Formula, Space group, Case, Method, Average distance from Ta to its 6 nearest neighbors [Å]
TaNbAsP, Pmm2, "(4,4) superlattice", GGA-PBEsol, 2.562